CrRhSnO6 [P42nm] by r2SCAN -> computed whole band gap of the insulating spin 1.93 eV
CaLaFe2O6 [Pmn21] by r²SCAN+U -> computed whole band gap of the insulating spin 2.10 eV